Simulation summary

## TiSi2 in Fddd, interstitial I, most stable site, I takes a site of Si and pushes that atom out, I next to 5 Ti and 10 Si, host Si displaced off the lattice sites, I taken from HI with release of H2
PBEsol on rescaled r²SCAN geometries results
remark: not checked against measurements; the small cell strains the interstitial, raising its energy
dissolution energy neglecting zero-point vibrations: 4.55 eV
energy of dissolution (r2SCAN ZPVE included): 4.57 eV

## TiB2 in P6/mmm, carbon trapped by the titanium vacancy, C with 3 B neighbours, host B displaced off lattice sites, vacancy formation included, C from CH4 releasing H2, removed Ti referenced to the pure element
PBEsol on rescaled r²SCAN geometries results
remark: not checked against measurements
dissolution energy neglecting zero-point vibrations: 8.99 eV
energy of dissolution (r2SCAN ZPVE included): 8.45 eV

## Ni atom dissolved interstitially in amorphous MgSiO3, in the 0 charge state, mean over the most stable site of each cell
r²SCAN+rVV10 on r²SCAN geometries results
remark: not checked against measurements; a learned potential made the glass; the glass settled further in some cells
heat of solution relative to bulk Ni: 2.33 eV
insertion energy relative to an isolated Ni atom: -2.52 eV

## Ge atom dissolved interstitially in amorphous W39Si23N38, atom relaxed after insertion at the largest voids, unweighted mean over sites
RPBE on r²SCAN geometries results
remark: not checked against measurements; a learned potential made the glass; the glass settled further at some sites
heat of solution relative to bulk Ge: 0.96 eV

## Ta5N6 in P63/mcm, yttrium in an interstitial position
r2SCAN results
remark: not checked against measurements; the ideal crystal is unstable in this method
dissolution energy of Y, referenced to bulk Y: -0.05 eV

## ZrC in Fm-3m, In on Zr's site, rich limits set by the pure elements or spontaneous vacancies, ignoring other compounds
PBEsol on r²SCAN geometries results
remark: not checked against measurements
defect formation energy of dissolved In, Zr-rich chemical potentials, bulk In reference: 5.19 eV
defect formation energy of dissolved In, C-rich chemical potentials, bulk In reference: 4.22 eV

## HfC in Fm-3m, antimony at the hafnium position
RPBE on r²SCAN geometries results
remark: not checked against measurements
heat of solution of antimony (references: bulk Sb and bulk Hf): 6.64 eV

## La atom dissolved interstitially in amorphous Al3O3N, charge state +2, EF at midgap, averaged over the lowest-energy site of each cell
HSE06 on r²SCAN geometries results
remark: not checked against measurements; a learned potential made the glass; charge or spin leaves the guest in some cells; an electronic state is unsure
insertion energy relative to an isolated La atom: -5.27 eV

## interstitial Au atom in organosilicate glass (SiCOH) with 25% CH2 bridges, in the 0 charge state, mean over the most stable site of each cell
DD-PBE0 on r²SCAN geometries results
remark: not checked against measurements; the glass is a bond-switching model
insertion energy relative to an isolated Au atom: 0.16 eV

## Ti3SiC2 in P63/mmc, germanium at the carbon position
RPBE on r²SCAN geometries results
remark: not checked against measurements
solution energy of Ge relative to bulk Ge and diamond: 3.83 eV

## Ni2Al3 in P-3m1, Cu on Al's site, the lowest of the inequivalent sites
optB86b-vdW on r²SCAN geometries results
remark: not checked against measurements
heat of solution of copper (references: bulk Cu and bulk Al): 1.28 eV

## ZrSi2 in Cmcm, sulfur in an interstitial position, energetically most favorable site, gaseous S2 as the S reservoir
PBEsol on rescaled r²SCAN geometries results
remark: not checked against measurements
dissolution energy neglecting zero-point vibrations: 2.29 eV
energy of dissolution (r2SCAN ZPVE included): 2.31 eV